First-principles data

Task: estimate the r2SCAN-L result for Sb substituting for Sn in a sheet of NbSn2S6 (1 in 8).
Answer: E_vac − EF 6.01 eV

Q: What does r2SCAN give for the Al5LaY4 (110) surface (space group P4/mmm) (10.2 Å thick film)?
A: The E_vac − EF is 3.12 eV.

Q: What does r2SCAN give for the CrRh5 (010) surface (space group Cmmm) (22.4 Å thick film)?
A: The E_vac − EF is 4.93 eV.

Task: estimate the vdW-DF2 result for the Ac4Cl5Co (100) surface (space group Immm) (6.0 Å thick film).
Answer: E_vac − EF 3.12 eV

Q: What does r2SCAN give for a thin film exposing the (110) face of HfScZn2 (approximately 9 Å thick, with Zr on the outermost Hf sites)?
A: The E_vac − EF is 3.94 eV.

Q: What does LDA give for the Ge2Te3 (11-20) surface (space group R-3m) (10.1 Å thick film)?
A: The E_vac − EF is 5.08 eV.

Q: What does WC give for the (010) surface of TiTaAl4 (space group Cmcm) (12.2 Å film)?
A: The E_vac − EF is 3.97 eV.

Task: estimate the HSE06 result for the CHf2NZr2 (100) surface (space group Cmmm) (11.3 Å thick film).
Answer: E_vac − EF 3.45 eV